Compound & Space group & Case & Functional & Remark & Result \\
\hline
Cu₁₄CoGa₅S₂₀ & I4̄, #82 & - & r²SCAN & - & bulk modulus B 87 GPa \\
KVCl6 & C2/c & - & r²SCAN & - & formation energy per atom -1.47 eV/atom \\
InSiPS & R3m, #160 & - & TASK & - & calculated TASK band gap indirectness (E_dir − E_g) 1.16 eV \\
CsHgSb & Cmcm, #63 & - & r2SCAN+rVV10 & - & cell volume per atom 43.6 Å^3/atom \\
BaTeF₆ & Cm, #8 & - & r²SCAN & - & bulk modulus B 43 GPa \\
Fe2IrH6 & R-3m & - & r²SCAN & - & formation energy per atom 0.14 eV/atom \\
Ti₄C₃ & Cmmm, #65 & spin-orbit: if heavy & anisotropic Eliashberg theory in r2SCAN & - & anisotropic Eliashberg T_c (r2SCAN, with any spin-orbit correction) 0.4 K \\
FeF₄ & I4₁md, #109 & (111)-oriented surface & r²SCAN & may be polar & surface energy 0.25 J/m2 \\
BSb & F4̄3m, #216 & - & G0W0@r2SCAN & - & calculated G0W0 band gap used for the scissor correction of the spectrum 1.29 eV; calculated G0W0 band gap 1.29 eV \\
ReB₃ & P6̄m2, #187 & - & r²SCAN & - & formation energy per atom -0.32 eV/atom \\
Zr3SnO8 & P-4m2 & - & r²SCAN & - & electron effective mass 0.61 m0 \\
BeTaBO₅ & P4/nmm, #129 & - & r²SCAN & - & formation energy per atom -2.85 eV/atom \\